First-principles data

When TmAuSn in F-43m is calculated with HSE06, the calculated energy band gap is 0.0 eV.
When Hf4SiC2 in Cmcm is calculated with AM05, the calculated energy band gap is 0.0 eV.
We ran HSE06 on AgZr4(101) in I4/mmm (film 9.4 angstroms in thickness) and found that its calculated energy band gap is 0.0 eV.
We ran HSE12 on Ni9Nb4Ti2 in Cm and found that its calculated energy band gap is 0.0 eV.
When Cu2LaF6(010) in C2/m (film 6.1 angstroms in thickness) is calculated with HISS, the calculated energy band gap is 0.2 eV.
When a thin film exposing the (010) face of AuHfN (≈10-Å-thick layer with the outermost Au substituted by Hg, indices in the ordered crystal's lattice basis) is calculated with r²SCAN, the calculated energy band gap is 0.0 eV.
We ran GGA-PBEsol on AlAuCa(10-10) in P-62m (film 6.2 angstroms in thickness) and found that its calculated energy band gap is 0.0 eV.
We ran HSE06 on MnAg3F7(010) in Cm (film 10.6 angstroms in thickness) and found that its calculated energy band gap is 2.3 eV.